DFT results

HSE06 gives an O-site vacancy near the SiO2 (nitrided)/SiC (4H, polar faces) interface (4.6 Å into the amorphous SiO2 from interface 1, the Si face, (0001), of 4H-SiC against nitrided SiO2, at a site bonded to 2 Si) (remark: one site in one model; this method missed its lab check) an isotropic HFCC (29Si) of the atom with the largest spin population, charge state +1 of -1039.3 MHz.